Calculated properties

Within PBEsol, TiSi2 (Cmcm) (C49 structure, axes a < c < b, in tension along [010], other stresses relaxed) (remark: the same calculation in r2SCAN missed its lab check) is found to have an ideal tensile strength (first maximum of the true stress) of 23.5 GPa.
Ru (Fm-3m) (under a constant hydrostatic tension of 2 GPa, in tension along [100], other stresses relaxed, stress and strain counted from the hydrostatic state) was studied in r2SCAN (remark: not checked against measurements; in r2SCAN an instability sets in before the peak), where its ideal tensile strength (first maximum of the true stress) equals 48.0 GPa and its engineering tensile strain at peak stress equals 22.5 %.